At the ωB97M-V/SMD//B3LYP-D4 level, aqueous In-O scission with H2PO4⁻ as the etching species (In(OH)2(H2O)-OIn(OH)2(H2O) cluster for In2O3) (plus 3 explicit H2O, etchant conc. 1 M, route beginning with attachment of the incoming group to the metal) (remark: this method missed its lab check; the change with temperature is unreliable; the metal has fewer neighbors than in many solids, so may react far more easily than its film; the metal may hold too few waters; ωB97M-V's barriers on metals are below measured ones; forms with a further bridge, which can be much lower, were left out) shows an effective activation Gibbs energy at 80 °C (maximum rise above the lowest preceding minimum, reactants included) of 47.7 kJ/mol, a log10 k (Eyring, per bond, k in s⁻¹, 80 °C, 1 M etchant) of 5.8, an effective activation Gibbs energy at 160 °C (maximum rise above the lowest preceding minimum, reactants included) of 49.3 kJ/mol and a log10 k (Eyring, per bond, k in s⁻¹, 160 °C, 1 M etchant) of 7.0.
At the ωB97M-V/SMD//B3LYP-D4 level, Si nitride Si-N bond cleavage by HF + H3O⁺ (SiF3-NHSi(OH)3 cluster, water as solvent) (3 additional explicit water molecules, 1 M preassociated etchant, associative pathway) (remark: this method missed its lab check; the change with temperature is unreliable; ωB97M-V's Si-N barriers are far below those from measured etch rates) shows an effective activation Gibbs energy at 80 °C (maximum rise above the lowest preceding minimum, reactants included) of 47.2 kJ/mol and a per-bond log10 TST rate (rate in s⁻¹) for 1 M preassociated etchant at T = 80 °C of 5.9.
According to ωB97M-V/SMD//B3LYP-D4, acid hydrolysis of the Si–N bond in the silicon nitride cluster model Si(NH2)3-NHSiH3 by H3O⁺ in aqueous solution (associative attack at 1 molar etchant, with 3 more water molecules included explicitly) (remark: this method missed its lab check; the change with temperature is unreliable; probably overstates the barrier, as another protonated group would leave first; another path, with a much lower barrier, may be taken instead; ωB97M-V's Si-N barriers are far below those from measured etch rates) has an effective activation Gibbs energy at 80 °C (maximum rise above the lowest preceding minimum, reactants included) of 64.2 kJ/mol, a log10 k (Eyring, per bond, k in s⁻¹, 80 °C, 1 M etchant) of 3.4, an effective activation Gibbs energy at 160 °C (maximum rise above the lowest preceding minimum, reactants included) of 66.6 kJ/mol and a log10 k (Eyring, per bond, k in s⁻¹, 160 °C, 1 M etchant) of 4.9.
At the ωB97M-V/SMD//B3LYP-D4 level, the aqueous cleavage of the Hf-O bond of Hf(OH)3-OAl(OH)2(H2O) (a cluster model of doped or mixed HfO2) by F⁻ (plus 3 explicit H2O, etchant conc. 1 M, route beginning with attachment of the incoming group to the metal) (remark: this method missed its lab check; the change with temperature is unreliable; the metal has fewer neighbors than in many solids, so may react far more easily than its film; the metal may hold too few waters; ωB97M-V's barriers on metals are below measured ones; forms with a further bridge, which can be much lower, were left out) shows an effective activation Gibbs energy at 80 °C (maximum rise above the lowest preceding minimum, reactants included) of 58.5 kJ/mol and a log10 k (Eyring, per bond, k in s⁻¹, 80 °C, 1 M etchant) of 4.2.
According to ωB97M-V/SMD//B3LYP-D4, the aqueous cleavage of the In-O bond of In(OH)2(H2O)-OIn(OH)2(H2O) (a cluster model of In2O3) by acetic acid (3 further explicit waters, etchant at 1 mol/L, a path on which the metal first binds the new group) (remark: this method missed its lab check; the change with temperature is unreliable; the metal has fewer neighbors than in many solids, so may react far more easily than its film; the metal may hold too few waters; ωB97M-V's barriers on metals are below measured ones; forms with a further bridge, which can be much lower, were left out) has a ΔG‡(80 °C, largest rise from reactants or any earlier minimum, incl. off-path) of 42.0 kJ/mol and a log10 k (Eyring, per bond, k in s⁻¹, 80 °C, 1 M etchant) of 6.6.
According to ωB97M-V/SMD//B3LYP-D4, the oxidation by H2O2(aq) combined with H3O⁺ of the indium-arsenic bond in the In(OH)2(H2O)-AsH2 cluster used to model InAs (3 additional explicit water molecules, 1 M preassociated etchant, stepwise oxidation) (remark: this method missed its lab check; the change with temperature is unreliable; B3LYP-D4 and ωB97M-V disagree, so the saddle may be misplaced; probably too high, as this functional overestimates saddles with a long O-O bond; the metal has fewer neighbors than in many solids, so may react far more easily than its film; the metal may hold too few waters; ωB97M-V's barriers on metals are below measured ones) has a ΔG‡(80 °C, largest rise from reactants or any earlier minimum, incl. off-path) of 126.2 kJ/mol and a per-bond log10 TST rate (rate in s⁻¹) for 1 M preassociated etchant at T = 80 °C of -5.8.
According to ωB97M-V/SMD//B3LYP-D4, the aqueous cleavage of the Si-N bond of Si(NH2)3-NHSiH3 (a cluster model of silicon nitride) by water (helped by acetic acid) (associative attack at 1 molar etchant, with 3 more water molecules included explicitly) (remark: this method missed its lab check; the change with temperature is unreliable; ωB97M-V's Si-N barriers are far below those from measured etch rates) has an effective activation Gibbs energy at 80 °C (maximum rise above the lowest preceding minimum, reactants included) of 36.0 kJ/mol and a log10 k (Eyring, per bond, k in s⁻¹, 80 °C, 1 M etchant) of 7.5.
According to ωB97M-V/SMD//B3LYP-D4, the aqueous oxidation of the Si-Si bond of SiF-Si across the dimer of a nine-atom cage cut from Si(100) and capped with H (a cluster model of silicon) by HO2⁻ (3 extra explicit H2O, [etchant] = 1 M, multistep oxidation pathway) (remark: this method missed its lab check; the change with temperature is unreliable) has a ΔG‡(80 °C, largest rise from reactants or any earlier minimum, incl. off-path) of 53.7 kJ/mol and a log10 k (Eyring, per bond, k in s⁻¹, 80 °C, 1 M etchant) of 4.9.
At the ωB97M-V/SMD//B3LYP-D4 level, Si–Si bond oxidation in SiH(SiH3)2-SiH3 (Si cluster model) by aqueous ClO⁻ (one-step oxidation pathway at c_etchant = 1 M, model with 3 additional explicit H₂O) (remark: this method missed its lab check; the change with temperature is unreliable) shows an effective activation Gibbs energy at 80 °C (maximum rise above the lowest preceding minimum, reactants included) of 65.4 kJ/mol and a log10 k (Eyring, per bond, k in s⁻¹, 80 °C, 1 M etchant) of 3.2.
At the ωB97M-V/SMD//B3LYP-D4 level, Ge–H bond rupture by H2O attack on the Ge model cluster GeH(GeH3)2–H in liquid water (+3 explicit H2O, pure H2O, direct, no adduct) (remark: this method missed its lab check; the change with temperature is unreliable; ωB97M-V's barriers for Ge and SiGe are far above those from measured etch rates) shows an effective activation Gibbs energy at 80 °C (maximum rise above the lowest preceding minimum, reactants included) of 198.7 kJ/mol, a log10 of the pseudo-first-order Eyring rate constant per bond in s⁻¹ at 80 °C in pure water of -16.5, an effective activation Gibbs energy at 160 °C (maximum rise above the lowest preceding minimum, reactants included) of 212.7 kJ/mol and a log10 of the pseudo-first-order Eyring rate constant per bond in s⁻¹ at 160 °C in pure water of -12.7.
At the ωB97M-V/SMD//B3LYP-D4 level, the aqueous cleavage of the Si-H bond of Si(OH)-H on an edge of a ten-atom cage cut from silicon and capped with H, as on a (100) face (a cluster model of silicon) by water (associative route in pure H₂O, 3 explicit waters in addition to the reactants) (remark: this method missed its lab check; the change with temperature is unreliable) shows an effective activation Gibbs energy at 80 °C (maximum rise above the lowest preceding minimum, reactants included) of 116.9 kJ/mol, a log10 of the pseudo-first-order Eyring rate constant per bond in s⁻¹ at 80 °C in pure water of -4.4, an effective activation Gibbs energy at 160 °C (maximum rise above the lowest preceding minimum, reactants included) of 132.1 kJ/mol and a log10 of the pseudo-first-order Eyring rate constant per bond in s⁻¹ at 160 °C in pure water of -3.0.
According to ωB97M-V/SMD//B3LYP-D4, Si-O bond breaking by HF2⁻ in the water-solvated Si(OSiH3)(CH3)2-OSiH3 cluster model of a low-permittivity organosilicate (associative attack at 1 molar etchant, with 3 more water molecules included explicitly) (remark: this method missed its lab check; the change with temperature is unreliable) has an effective activation Gibbs energy at 80 °C (maximum rise above the lowest preceding minimum, reactants included) of 90.8 kJ/mol and a log10 k (Eyring, per bond, k in s⁻¹, 80 °C, 1 M etchant) of -0.6.